Computed values

- InBiSb2Te6 (#1), neutral V_Sb (site 2 of 2), 30-atom supercell: r²SCAN+D4 calculated energy of the lowest unoccupied state relative to the highest occupied state 0.000 eV
- palmierite-type Nb2Ba3O8, Rh_Nb, substituted fraction x = 1/4: r2SCAN calculated energy of the lowest unoccupied state relative to the highest occupied state 1.188 eV
- β-InSe (P63/mmc), C substituting for In, 1 in 16: r²SCAN+D3(BJ) (remark: doubtful: the moment doesn't fit the electron count, so bands are partly filled on this k-mesh) calculated energy of the lowest unoccupied state relative to the highest occupied state 0.000 eV
- BaZn2Sb2 (Pnma): PBEsol calculated energy of the lowest unoccupied state relative to the highest occupied state 0.000 eV
- Ga4NP3 (#160), Se_P (site 2 of 3), substituted fraction x = 1/12: rMS-RPBEl calculated energy of the lowest unoccupied state relative to the highest occupied state 0.000 eV
- SnCaSr (#157), neutral Sr_i, 27-atom supercell: AM05 calculated energy of the lowest unoccupied state relative to the highest occupied state 0.000 eV
- Be2PN3 (Cmc21), Se substituting for N (next to 3 Be and 1 P), 1 in 18: PBEsol calculated energy of the lowest unoccupied state relative to the highest occupied state 0.000 eV
- silver indium selenide (AgInSe2) (#166): BLYP+U calculated energy of the lowest unoccupied state relative to the highest occupied state 0.000 eV